First-principles data

HfTiNb$_{6}$ in #65, Ta on the Nb site (next to 2 Hf, 10 Nb and 2 Ti), 1 in 24 / HSE06 hybrid DFT / D(E) averaged from about 0.4 eV below to about 0.4 eV above E$_{F}$: 1.226 states/eV per atom
Fe$_{9}$Se$_{7}$S in #216 / DFT (PBEsol) (remark: doubtful) / D(E) averaged from about 0.4 eV below to about 0.4 eV above E$_{F}$: 0.945 states/eV per atom / spin polarisation of the electronic states near the Fermi level: -55.04 % / highest spin magnetic moment among all atomic sites: 1.826 μ_B / mixing energy relative to Fe$_{9}$Se$_{8}$ and Fe$_{9}$S$_{8}$ in the Fm$\bar{3}$m structure: 11.84 meV atom⁻¹
PbO2 in Pnma, Co substituting for Pb, 1 in 8 / HSEsol / D(E) averaged from about 0.4 eV below to about 0.4 eV above E$_{F}$: 0.011 states/eV per atom / M$_{tot}$ per cell: 1 μ_B / highest spin magnetic moment among all atomic sites: 0.906 μ_B
TaMoS$_{2}$Se$_{2}$ in #156, neutral Mo-on-Se antisite (site 1 of 4), 36-atom cell / optB88-vdW / D(E) averaged from about 0.4 eV below to about 0.4 eV above E$_{F}$: 0.466 states/eV per atom
SnSi$_{5}$ in #36, Ga on the Si site (site 2 of 5), 1 in 30 / r2SCAN+SOC / D(E) averaged from about 0.4 eV below to about 0.4 eV above E$_{F}$: 0.073 states/eV per atom
zinc blende FeN / TM / D(E) averaged from about 0.4 eV below to about 0.4 eV above E$_{F}$: 0.653 states/eV per atom
ZrTiFe$_{2}$ in #123 / DFT (PBEsol) (remark: doubtful: the average over energy may be far from the value at the Fermi level itself, and can even change the other way) / D(E) averaged from about 0.4 eV below to about 0.4 eV above E$_{F}$: 0.628 states/eV per atom
HfPd$_{2}$In in #123, neutral In-on-Pd antisite, 32-atom cell / DFT (PBEsol) / D(E) averaged from about 0.4 eV below to about 0.4 eV above E$_{F}$: 0.442 states/eV per atom
NpOSe in #129 / r2SCAN meta-GGA (remark: doubtful) / D(E) averaged from about 0.4 eV below to about 0.4 eV above E$_{F}$: 0.778 states/eV per atom / spin polarisation of the electronic states near the Fermi level: 96.22 %
TiNbGaC in #187 / N12 / D(E) averaged from about 0.4 eV below to about 0.4 eV above E$_{F}$: 0.345 states/eV per atom
Sn$_{3}$Te$_{4}$ in #166 / r2SCAN+rVV10 / D(E) averaged from about 0.4 eV below to about 0.4 eV above E$_{F}$: 0.504 states/eV per atom
Sr3Nb4O12 in Im-3 / r2SCAN meta-GGA / D(E) averaged from about 0.4 eV below to about 0.4 eV above E$_{F}$: 0.175 states/eV per atom
LaNi$_{2}$AsN in #63 / DFT (PBEsol) / D(E) averaged from about 0.4 eV below to about 0.4 eV above E$_{F}$: 0.688 states/eV per atom
Nb$_{3}$Ir in #223, Sn on the Ir site, 1 in 8 / r2SCAN+SOC / D(E) averaged from about 0.4 eV below to about 0.4 eV above E$_{F}$: 0.742 states/eV per atom
Mg$_{12}$In$_{3}$Bi in #123, neutral interstitial C atom, 32-atom cell / HSE06 hybrid DFT (remark: doubtful) / D(E) averaged from about 0.4 eV below to about 0.4 eV above E$_{F}$: 0.338 states/eV per atom
tungsten titanium molybdenum selenide (WTiMo2Se8) in Cm, point defect S_Se (site 4 of 8), substituted fraction x = 1/16 / optB88-vdW / D(E) averaged from about 0.4 eV below to about 0.4 eV above E$_{F}$: 0.359 states/eV per atom